Simulation summary

With DFT-r2SCAN, we obtain for Re8OsPt (P-3m1) a ΔHf of -0.13 eV atom⁻¹. Calculations on ordered Zr0.75Ti0.25O2 (P21) with r2SCAN+rVV10 yield a net magnetic moment μ of 0.00 Bohr magnetons per atom. Calculations on the (101) surface plane of tantalum aluminum antimonide Ta5AlSb2 (I4/mcm) with r2SCAN+rVV10 yield a workfunction of 4.44 eV. Calculations on MgPd4Al3 intermetallic (I4/mmm) with r2SCAN, from the optical spectrum yield a Drude plasma frequency of 7.76 eV. With DFT-PBEsol, we obtain for Ca3B7C13 (Pmm2) a crystal density of 2.23 g/cc, a decomposition energy ΔEd (compound minus competing phases) of 64 meV/atom and a N(EF) of 0.19 per eV per atom. With Boltzmann equation in PET-MAD, on a structure that the potential relaxed and DFT didn't, we obtain for LaMgIO6 (P-31c) (temperature: 300) a relative coherence contribution to the lattice thermal conductivity at 300 K (BTE, machine-learned potential) of 5.04 %, a four-phonon scattering fraction for heat-carrying phonons at 300 K (BTE, MLIP) of 7.5 %, a cutoff MFP giving half of the total lattice thermal conductivity at 300 K by the BTE with a machine-learned force field of 32.8 nm, a lattice contribution to the a-axis thermal conductivity at 300 K (MLFF + BTE) of 7.43 W m-1 K-1, a κ_lat along the b axis at 300 K from the phonon Boltzmann equation with a machine-learned potential of 7.43 W m-1 K-1 and a c-axis lattice thermal conductivity at 300 K from the Boltzmann transport equation with a machine-learned potential of 5.96 W m-1 K-1. Calculations on the titanium oxide Ti3O5 (C2/m) with DFT-r2SCAN yield a crystal density of 4.01 g/cc, a decomposition energy ΔEd (compound minus competing phases) of 9 meV/atom and a N(EF) of 0.35 per eV per atom. When Ti3O5 (C2/m) is measured, the density is 4.24 g/cm³ (298 K). With Meep, on r2SCAN, we obtain for the zirconium aluminum carbide Zr10Al9C16 (P63mc) a wire-grid polarizer extinction ratio at 248 nm of 62.5 dB and a wire-grid polarizer transmittance at 248 nm of 41 %. Calculations on NaCa3Bi3 intermetallic (R3c) with DFT-PBEsol yield a calculated E_gap of 0.00 eV. Calculations on the rhodium zinc silicide Rh3Zn2Si (P-3m1) with DFT-r2SCAN yield a net magnetic moment μ of 0.00 Bohr magnetons per atom. With DFT-r2SCAN, we obtain for ScTi2Ru3 intermetallic (P4/mmm) (spin-orbit: if heavy) a r2SCAN square-wire resistivity ρ (w = 8 nm, T = 300 K, any SOC correction included) of 18.5 uOhm cm. Calculations on CsSc(SeO3)2 (Pnma) with r2SCAN+rVV10 yield a crystal density of 4.28 g/cc, a decomposition energy ΔEd (compound minus competing phases) of -50 meV/atom and an atomization energy per atom of 4.69 eV atom⁻¹. With DFT-r2SCAN, we obtain for Sc2HfIr3 intermetallic (Cmmm) a crystal density of 13.79 g/cc, a decomposition energy ΔEd (compound minus competing phases) of 23 meV/atom, an atomization energy per atom of 7.04 eV atom⁻¹ and a N(EF) of 0.51 per eV per atom. Calculations on Sn8Si4TeSe5S10 (P1) with r2SCAN+rVV10 yield a ΔHf of -0.55 eV atom⁻¹. Calculations on ordered Ga0.25Al0.75N (I-42m) with DFT-HSE06 yield a net magnetic moment μ of 0.00 Bohr magnetons per atom. With Boltzmann equation in the hybrid HSE06, we obtain for BeTe (F-43m) (temperature: 300) an average lattice thermal conductivity at 300 K from the Boltzmann transport equation (HSE06) of 87.16 W m-1 K-1, a lowest directional lattice thermal conductivity at 300 K from the Boltzmann transport equation with HSE06 of 87.16 W m-1 K-1, a κL,max/κL,min at 300 K (HSE06, BTE) of 1.00, a mean relative phonon linewidth at 300 K (BTE, HSE06) of 0.18 % and a coherence fraction κC/κL at 300 K (HSE06, BTE) of 0.24 %. Calculations on Ba3PCl3 (Pm-3m) with r2SCAN+rVV10 yield a shear modulus of elasticity of 18 GPa and an elastic modulus of 46 GPa. With DFT-r2SCAN, we obtain for Ta2Fe4GaAl intermetallic (P4/mmm) (temperature: 300) a maximum directional lattice thermal conductivity at 300 K from the Boltzmann transport equation with r2SCAN of 24.39 W m-1 K-1, a Tr(κL)/3 of the isotopically pure material at 300 K (BTE, r2SCAN functional) of 24.98 W m-1 K-1, a four-phonon contribution to the total scattering rate of heat-carrying phonons at 300 K (BTE, r2SCAN) of 1.7 %, a thermal-conductivity-weighted median phonon mean free path at 300 K from r2SCAN BTE calculations of 115.7 nm, a κL along a at 300 K (BTE, r2SCAN) of 24.39 W m-1 K-1 and a κph(300 K) parallel to b from the Peierls–Boltzmann equation at the r²SCAN level of 24.39 W m-1 K-1. With r2SCAN+U, we obtain for the cobalt iron rhodium oxide CoFe3Rh8O16 (P-4m2) a cell volume per atom of 11.2 Å^3/atom. Calculations on Cd2GeSiP4 (I-4) with DFT-r2SCAN yield an ε∞ (r2SCAN) of 10.20. Calculations on Y4ON3 (C2/m) with DFT-r2SCAN yield a calculated E_gap of 0.00 eV. Calculations on the thallium mercury telluride Tl2Hg5Te8 (I-4m2) with r2SCAN+rVV10 yield a shear modulus of elasticity of 12 GPa and an elastic modulus of 32 GPa. Calculations on β-SeO2 (Pmc21) with r2SCAN+rVV10 yield a maximum directional lattice thermal conductivity at 300 K from the Boltzmann transport equation with r2SCAN of 3.33 W m-1 K-1. With G0W0 from r2SCAN, before the exciton, we obtain for SbAsO4 (P21/m) a calculated fundamental gap from G0W0 without electron–hole interaction of 5.66 eV.